Computed values

Ni at the Mo(001)/TiN(001) coincidence interface, ground-state solute site, one solute per 0.79 nm² of interface, lattice-matched at 8:9 surface cells with a 45° twist, TiN strained by -0.7% and -0.7% | r2SCAN (remark: an idealized interface, with no sites tried inside the TiN) | r_min(Ni–Ti) measured from the solute 2.37 Å | r_min(Ni–Mo) measured from the solute 2.60 Å | atoms-in-molecules (AIM) charge of the Ni solute atom -0.88 e | Hirshfeld magnetic moment of the nickel solute 0.00 μ_B | atomic volume of the Ni solute (Voronoi) 14.4 Å³